First-principles data

[a learned potential, on a structure that it relaxed and DFT didn't] Ta15C13 (Immm), partner: TiN(001), face: (0 0 1): work of adhesion to TiN(001) by a learned potential, on a structure that it relaxed and DFT didn't = 3.40 J/m²